Task: estimate the PBE+U result for VWO$_{5}$ (Pnma).
Answer: E$_{f}$ -2.26 eV/atom

Q: What does DFT-PBEsol give for Pd3Ag3Sn2 (R-3m) (remark: doubtful: it includes the strain energy of another functional's geometry)?
A: The E$_{f}$ is -0.25 eV/atom.

Task: estimate the vdW-DF result for BaAl$_{2}$TiO$_{6}$ (R32) (remark: doubtful: it includes the strain energy of another functional's geometry).
Answer: E$_{f}$ -2.91 eV/atom

Task: estimate the DFT-PBEsol result for InScO$_{3}$ (R3c).
Answer: E$_{f}$ -2.60 eV/atom

Q: What does MACE-MPA-0 (machine-learned potential) give for Ba$_{4}$CaSn$_{5}$O$_{15}$ (P4/mmm)?
A: The E$_{f}$ is -2.31 eV/atom.

Task: estimate the DFT-PBEsol result for titanium orthosilicate (F222).
Answer: E$_{f}$ -2.83 eV/atom

Task: estimate the SevenNet-l3i5 (machine-learned potential) result for HInO$_{2}$ (Pmn2$_{1}$).
Answer: E$_{f}$ -1.39 eV/atom

Task: estimate the optB88-vdW result for Pb$_{6}$HgZnSe$_{8}$ (P2/m).
Answer: E$_{f}$ -0.52 eV/atom